Computed values

| Formula | Symmetry | Case | Functional | Remark | Result |
|---|---|---|---|---|---|
| OH-terminated α-cristobalite SiO₂(101) with 4.9 single Si-OH groups per nm² | - | band of the O-H stretch of weakly hydrogen-bonded OH bonded to Si (the higher in wavenumber of 2 such; 2 modes per cell) at the reacting site before the step O-H* + SiMe3(NMe2) → O-SiMe3* + HNMe2, simulation cell of 1.6 nm² | rev-vdW-DF2 | not checked against measurements | surface-normal component of the infrared intensity per cell 5.0 km/mol |
| monoclinic hafnium(IV) oxide | - | Zr_Hf-V_O, charge -1, spin 1/2, on the O site with 4 Hf at a mean 2.20 Å, about C1 symmetry, nucleus: O with 4 Hf at 2.12 to 2.26 Å, 3.89 Å from the atom with the most spin | r²SCAN on HSE06 geometries | - | eQV_zz/h at the ¹⁷O nucleus -1.35 MHz; net spin within the atom's Voronoi cell 0.042 electrons |
| transition state for the insertion reaction NbF₅ + GeH₂ → Nb(GeH₂F)F₄ in the gas phase | - | singlet pathway, elementary step 2 of 2 | ωB97X-D3(BJ) | - | interatomic distance R(Nb-F) for the bond cleaved during the reaction 2.96 angstrom; MBO of the Nb–F bond that breaks in the reaction 0.09; Nb–Ge separation for the bond created by the reaction 2.62 angstrom; MBO of the Nb–Ge bond that forms in the reaction 0.94; Ge–F separation for the bond created by the reaction 1.78 angstrom; MBO of the Ge–F bond that forms in the reaction 0.83 |
| beryllium- and hafnium-codoped wurtzite AlN, with 25% and 25% of cation sites occupied, respectively | - | fully relaxed, single Al₂₄Be₁₂Hf₁₂N₄₈ SQS | r²SCAN+rVV10 | - | mean bond distance of Hf to its bonded neighbours 2.065 angstrom |
| HfN (hafnium(III) nitride) | Fm-3m | Br bound to the Hf vacancy, Br with 6 N and 4 Hf neighbors, incl. vacancy formation, μ_Br from HBr with H₂ released, μ_Hf from pure Hf | r²SCAN+rVV10 on rescaled r²SCAN geometries | not checked against measurements | solution energy E_sol excluding zero-point energy 6.82 eV; dissolution energy with r2SCAN zero-point correction 6.83 eV |
| bare Ir(111) surface | - | band of the Mo-Cl stretch of Cl bonded to Ir and Mo (one mode per cell) at the reacting site after the step MoO2Cl2 → MoOCl2* + O*, simulation cell of 1.0 nm² | PBEsol | not checked against measurements; the product may have lower forms | surface-normal component of the infrared intensity per cell 4.2 km/mol |
| amorphous Ga-Zn oxide (Ga:Zn = 5:1) | - | O atom (neighbours Ga at 1.86 Å (which has 4 O), Ga at 1.89 Å (5 O), Zn at 2.04 Å (4 O)), defect-free, quenched sample 2, 1 eV broadening, energy scale calibrated to ZnO's measured peak | LAK with a full core hole on r²SCAN geometries | such values missed their lab check; a learned potential made the glass | onset energy of the oxygen K-edge NEXAFS spectrum at the 0.25 Mb level 532.41 eV; centroid energy of the O K-edge absorption spectrum between 528 and 548 eV 538.34 eV; O K-edge XANES peak energy (peak 1 of 2) 534.0 eV; position of the 2nd of 2 oxygen K-edge absorption peaks 540.5 eV |
| six-coordinate site of α-AlF₃(01-12) | - | reaction Al* + 3 F* + 2 C2H6(g) → Al vacancy + AlF(C2H5)2(g) + 2 HF(g) at a top Al atom (originally bonded to 6 F), cell area 1.92 nm² | ωB97M-V//r²SCAN+rVV10 | r2SCAN+rVV10 missed its lab check on which materials etch | energy change of the overall reaction per etched atom 9.40 eV |
| Ru (elemental ruthenium) | P6₃/mmc | complex of an interstitial O atom and a substitutional S_Ru defect, supercell: 96 sites, separation: 2.07 Å, shared host neighbors: none, Ru neighbors of O: 3 | r2SCAN | - | S off-site displacement 0.80 angstrom |
| a-Ga-Zn-O (cation ratio Ga:Zn = 1:1) | - | Zn atom (bonded to 4 O at 1.89 to 2.22 Å), no defects, quench #7 | r²SCAN with semicore states | such values missed their lab check; a learned potential made the glass | nuclear quadrupole coupling constant C_Q of ⁶⁷Zn 48.7 MHz |
| pristine Cu(111) | - | Ta atom (in Cl4Ta; bonded to 4 Cl, and to 4 Cu of the surface) of the adsorbed product of the step TaCl5 → TaCl4* + Cl*, areal coverage of 1.14 per square nanometer | PBEsol ΔSCF on r²SCAN+rVV10 geometries | not checked against measurements; the product may have lower forms; less sure for a transition metal in a compound | XPS chemical shift of Ta 4f7/2 vs. Ta bonded to 5 Cl in TaCl₅(g) (adsorbate-free surface work function added) -4.21 eV |
| hexagonal La2O3 | P-3m1 | Si on La's site next to Y on La's site, charge +1, C1 but nearly Cs symmetry | RPBE at r²SCAN's lattice | - | interatomic distance d_Si–O from the defect Si, averaged over 4 adjacent O atoms 1.671 angstrom |